{"compound": "adsorbed CH₃CH₂CH on ε-TaN(10-11) (N termination)", "method": "rev-vdW-DF2", "shortest C–Ta bond length between adsorbate and surface [Å]": 2.15, "shortest H–Ta bond length between adsorbate and surface [Å]": 2.10, "length of the longest C-H bond within the adsorbed species [Å]": 1.15, "longest C-C bond length in the adsorbate [Å]": 1.54}
{"compound": "gas-phase silylation Rh(C2H4)2Cp + SiH4 → Rh(C2H4)2(SiH3) + CpH", "method": "ωB97X-D3(BJ)", "ΔrS(298 K, 1 bar) [J/(mol K)]": 37.1, "vibrational zero-point term in ΔrH [kJ mol⁻¹]": 1.7}
{"compound": "a-InGaZnO (In:Ga:Zn = 2:1:1)", "system": "In atom (bonded to 6 O; 3.95 Å from the defect) at an O vacancy holding one H (charge +1; as H on metal; the missing O was bonded to 1 In, 1 Ga and 1 Zn; nearest metals Zn at 1.7 Å, In at 2.1 Å, Ga at 2.5 Å, Ga at 3.0 Å and Zn at 3.6 Å)", "method": "r2SCAN", "remark": "not checked against measurements; a learned potential made the glass; includes a lasting rearrangement of the glass; without the cell's charged background, about 0.2 eV higher per unit of positive charge; with the core hole its sign may differ", "initial-state In 1s core-level shift (CLS) from the mean In binding energy in the defect-free film [eV]": 0.11, "initial-state In 1s core-level binding energy shift relative to the same atom in the defect-free structure [eV]": -0.09}
{"compound": "H-terminated Si(111) with one H per top-layer Si atom", "system": "etch step (*Si)3SiF + HF(g) + H2O(g) → (*Si)2SiF2 + *SiH + H2O(g) (HF breaking the Si-Si back bond, with H2O as the proton's relay), 1.15 nm² cell", "method": "HSE06-D3(BJ)//r²SCAN+rVV10", "remark": "not checked against measurements", "E_coads of both molecules before reaction (negative if bound) [eV]": -0.76}
{"compound": "OH-terminated amorphous SiO₂ (4.1 OH nm⁻²)", "system": "reaction [C2H3O2]* + Ti(NMe2)4 → NMe2* + [C2H3O2]Ti(NMe2)3 (Ti(NMe2)4 = tetrakis(dimethylamido)titanium) at a full inhibitor layer of acetic acid (bound by AcOH + OH* → C2H3O2* + H2O; 3.4 per nm²), less one molecule per cell,, 1.45 nm² cell", "method": "HSE06-D3(BJ)//r²SCAN+rVV10", "remark": "not checked against measurements; an unconfirmed saddle; one patch of a glass that a learned potential made; the slab has a lower form", "transition-state energy relative to the separated reactants [eV]": 0.01, "barrier height measured from the adsorbed state [eV]": 0.86}
{"compound": "the gas-phase dissociative ionization e⁻ + Ge(vinyl) → Ge⁺ + C2H3 + 2 e⁻", "method": "CCSD(T)//ωB97X-D3(BJ)", "remark": "not checked against measurements", "reaction threshold energy from thermochemistry at 0 K [eV]": 10.78}
{"compound": "CaSi₂ with an amorphous structure", "system": "melt-quenched", "method": "PBEsol", "remark": "a learned potential made the glass", "typical distance from each Ca atom to its closest Ca neighbor [Å]": 3.62, "typical distance from Ca to its nearest Si neighbor [Å]": 2.93, "typical distance from each Si atom to its closest Si neighbor [Å]": 2.37}
{"compound": "bare CoSi2(111), ending in a Si-Co-Si trilayer", "system": "N atom (bonded to 2 C, and to Si of the surface) of intact adsorbed pyridine, coverage 0.91 per nm²", "method": "r²SCAN on r²SCAN+rVV10 geometries", "Bader effective charge of nitrogen in the ground state [e]": -1.52, "q_Bader(N) with the core hole (hole charge included) [e]": -1.36, "adsorbate Bader electron gain in the core-hole state (overstates charge transfer)": 0.87}
{"compound": "tetragonal rutile O₂Sn", "system": "point defect Ga_Sn, in its lowest form at each charge", "method": "HSEsol", "remark": "not checked against measurements", "(0/+) level relative to the valence band maximum [eV]": 0.27, "∂(ε(+1/0) − E_VBM)/∂P [meV/GPa]": -8, "rate of change with pressure of EC − ET for the (+1/0) level [meV/GPa]": 61}
{"compound": "gas-phase reaction Hf(NMe2)3(dmae) → Hf(NMe2)3 + dmae", "system": "dmae: 2-dimethylaminoethoxo", "method": "PBE0-D3(BJ)", "R(Hf-O_LG) in the reactant, LG = leaving group [Å]": 1.990, "R(Hf-N_LG) in the reactant, LG = leaving group [Å]": 2.592, "cumulative Wiberg-Mayer bond order of the leaving ligand to the remaining fragment": 1.05, "total Bader charge of the departing ligand in the reactant complex [e]": -0.66, "vertical electronic dissociation energy (unrelaxed fragments) [kJ mol⁻¹]": 595}
{"compound": "the reaction SiFI2* → SiFI* + I* on Si-terminated C54-TiSi2(111)", "method": "harmonic transition-state theory on optB88-vdW//rev-vdW-DF2", "remark": "the same calculation in rev-vdW-DF2 missed its lab check on barriers", "log10 k_fwd (s⁻¹) at 200 °C": 11.4, "log10 k_fwd (s⁻¹) at 300 °C": 11.5, "log10 k_fwd (s⁻¹) at 400 °C": 11.6, "log10 of the reverse reaction rate per site in s⁻¹ at unit coverages and 300 °C": 10.4}
{"compound": "trisilylamine adsorbed on TiN(111), with a full layer of O in the places of the next N", "system": "coverage 1.08 per nm², intact", "method": "r²SCAN+rVV10", "remark": "an idealized termination", "Bader net charge on the adsorbed molecule or its fragments [e]": 0.04, "ΔWF on adsorption [eV]": 0.06}
{"compound": "the gas-phase ion-pair formation e⁻ + ZnEt(OSiH3) → ZnEt⁺ + SiH3O⁻ + e⁻", "method": "PBE0-D3(BJ)//ωB97X-D3(BJ)", "remark": "not checked against measurements", "reaction threshold energy from thermochemistry at 0 K [eV]": 8.35}
{"compound": "cubic O₃SrTi", "space_group": "#221", "system": "point defect Zr_Sr", "method": "HSE06", "remark": "a further charge may be stable", "maximum stable charge state, q_max [e]": 2, "lowest stable defect charge state [e]": 0.00}
{"compound": "bare ruthenium(0001)", "system": "tetrakis(dimethylamido)hafnium adsorbed on a full inhibitor layer of 1,2,4-triazole (bound by triazole → C2H3N3*; 3.8 per nm²), 1.57 nm² cell", "method": "transition-state theory on optB88-vdW//r²SCAN+rVV10", "remark": "not checked against measurements; with estimated vibrations", "activation energy of non-dissociative desorption at 250 °C (Arrhenius) [eV]": 0.93, "decadic logarithm of the molecular desorption rate constant in s⁻¹ at 150 °C": 8.0, "decadic logarithm of the molecular desorption rate constant in s⁻¹ at 250 °C": 10.1, "decadic logarithm of the molecular desorption rate constant in s⁻¹ at 350 °C": 11.6}
{"compound": "PtAl2", "space_group": "Fm-3m", "system": "interstitial H, most stable site, H next to 1 Pt", "method": "r2SCAN", "remark": "rough, from a coarse k-mesh", "V_rel [Å³]": 2.9}
{"compound": "orthorhombic In₄NiSr", "space_group": "#63", "system": "r2SCAN structure, axes a < c < b", "method": "r2SCAN", "average Fermi velocity [×10⁵ m/s]": 8.16}
{"compound": "a free-standing (-201) film of 4 cation layers cut from θ (C2/m) Al2O3", "system": "indexed on a 11.8 × 2.9 × 5.6 Å cell, bare", "method": "r²SCAN+rVV10", "remark": "not checked against measurements; the film left that phase as it relaxed, and what it became depends on the search", "average net cation charge from Bader analysis in cation layer 1 from the surface, mean of both surfaces [e]": 2.49, "average net cation charge from Bader analysis in cation layer 2 from the surface, mean of both surfaces [e]": 2.50}
{"compound": "amorphous InGaZnO4 of low density (5.24 g/cm³)", "system": "O atom (bonded to 2 In and 2 Zn at 1.96 to 2.21 Å), defect-free, quenched sample 2", "method": "r2SCAN", "remark": "such values missed their lab check; a learned potential made the glass", "nuclear quadrupole coupling constant C_Q of ¹⁷O [MHz]": -1.82, "electric field gradient asymmetry parameter": 0.85}
{"compound": "gaseous AlI3", "system": "10 Pa in 100 Pa of N2", "method": "ωB97M(2)//PBE0-D3(BJ)", "remark": "not checked against measurements", "log10 of the fraction of formula units in monomeric form at equilibrium at 100 °C": -0.6, "log10 of the fraction of formula units in monomeric form at equilibrium at 200 °C": 0.0, "log10 of the fraction of formula units in monomeric form at equilibrium at 300 °C": 0.0, "log10 of the fraction of formula units in monomeric form at equilibrium at 400 °C": 0.0}
{"compound": "otherwise H-terminated Ge(001)-(2×1)", "system": "reaction SiH2* → Si* + H2(g) (elimination from an adsorbed fragment; the group's H leaves with one of its own H atoms) bridging neighbouring atoms of two dimers in one row (Ge and Ge), 2.56 nm² cell", "method": "transition-state theory on RPBE//r²SCAN+rVV10", "remark": "not checked against measurements", "lg(k/s⁻¹) at 300 °C": -2.1, "lg(k/s⁻¹) at 400 °C": 0.2, "lg(k/s⁻¹) at 500 °C": 2.0}
{"compound": "bare wurtzite ZnO(10-10)", "system": "reaction Zn* + 2 HCl(g) + NH3(g) → Zn vacancy holding 2 H + ZnCl2(NH3)(g) at a top Zn atom (originally bonded to 3 O), 1.34 nm² cell", "method": "HSE06-D3(BJ)//r²SCAN+rVV10", "remark": "not checked against measurements", "energy of the overall reaction per atom removed [eV]": -2.11}
{"compound": "transition structure for the gas-phase insertion reaction between ZrF₄ and SiH₂ to give Zr(SiH₂F)F₃", "system": "singlet path, step 2 of 2", "method": "ωB97X-D3(BJ)", "imaginary frequency magnitude [cm^-1]": 100, "Hirshfeld charge of the first reactant fragment [e]": -0.10}
{"compound": "the reaction MoO2Cl2* → MoO2Cl* + Cl* on Mo(111)", "method": "RPBE//rev-vdW-DF2", "remark": "this method puts whole depositions too far uphill", "reaction energy with each species adsorbed separately [eV]": -0.75}
{"compound": "gas-phase reaction SbH2(OMe) → SbH + MeOH", "method": "CCSD(T)//PBE0-D3(BJ)", "remark": "not checked against measurements", "reaction enthalpy ΔHr at T = 298 K [kJ mol⁻¹]": 91.0}
{"compound": "Langmuir–Hinshelwood step cyclo[CCCHCHCHCH](a) + O(a) → cyclo[CCCCHCHCH](a) + OH(a) over Ir(111)", "method": "harmonic transition-state theory on optB88-vdW//rev-vdW-DF2", "remark": "the same calculation in rev-vdW-DF2 missed its lab check on barriers", "log10 k_fwd (s⁻¹ per site, unit coverages) at 200 °C": -3.8, "log10 k_fwd (s⁻¹ per site, unit coverages) at 300 °C": -0.9, "log10 k_fwd (s⁻¹ per site, unit coverages) at 400 °C": 1.2, "log10 of the reverse reaction rate per site in s⁻¹ at unit coverages and 300 °C": 7.0}
{"compound": "the reaction CHCHCHCHCH* → CHCHCCHCH* + H* on Si-terminated NiSi2(111)", "method": "rev-vdW-DF2", "remark": "not checked against measurements", "reaction energy with each species adsorbed separately [eV]": -0.17}
{"compound": "amorphous Ga-Zn oxide (Ga:Zn = 5:1)", "system": "Ga atom (bonded to 5 O; 3.31 Å from the defect) at an O vacancy holding one H (charge -1; as H on metal; the missing O was bonded to 2 Ga and 2 Zn; nearest metals Ga at 1.4 Å, Ga at 1.7 Å, Ga at 2.1 Å, Ga at 3.0 Å and Ga at 3.6 Å)", "method": "r2SCAN", "remark": "such values missed their lab check; a learned potential made the glass; metals trap two of the electrons, and in HSE06 such forms are almost never as stable as charge +1", "⁷¹Ga NMR quadrupolar coupling parameter C_Q [MHz]": -30.8, "electric field gradient asymmetry parameter": 0.82}
{"compound": "amorphous gallium zinc oxide with an atomic Ga:Zn ratio of 1:1", "system": "O atom (bonded to 1 Ga and 3 Zn; 2.74 Å from the defect) at an O vacancy (charge +2; the missing O was bonded to 2 Ga and 2 Zn; nearest metals Ga at 1.8 Å, Ga at 2.4 Å, Zn at 2.5 Å, Zn at 2.8 Å and Zn at 2.8 Å)", "method": "LAK on r²SCAN geometries", "remark": "such values missed their lab check; a learned potential made the glass; includes a lasting rearrangement of the glass", "nuclear quadrupole coupling constant C_Q of ¹⁷O [MHz]": 2.40}
{"compound": "CH₂CCH₂ adsorbed on the Al-terminated θ-CuAl₂(001) surface", "method": "RPBE//rev-vdW-DF2", "remark": "the same calculation in rev-vdW-DF2 missed its lab check", "adsorption energy, with more negative values meaning stronger binding [eV]": -1.44, "formation energy ΔEf with respect to gaseous CH₄ and H₂ [eV]": 3.41}
{"compound": "the gas-phase reaction MoOF4 + SiF(OH)(OSiH3)2 → Mo(OSiF(OSiH3)2)(OH)F4", "system": "second reactant: a molecular model of a silanol beside a fluoride; surface modeled: silica", "method": "PBE0-D3(BJ)//ωB97X-D3(BJ)", "remark": "not checked against measurements", "enthalpy change of the reaction at 298 K [kJ mol⁻¹]": 16.3}
{"compound": "4H-SiC", "space_group": "P63mc", "system": "O on C's site next to O on C's site, 4H polytype, charge +2, C1 symmetry", "method": "r2SCAN", "average distance to 3 neighbouring Si atoms from the defect O whose closest Si is nearer [Å]": 1.808, "mean bond length d_O–Si over 3 bonds of the defect O whose shortest bond to Si is the longer of the two [Å]": 1.859, "net μ_spin [μB]": 0}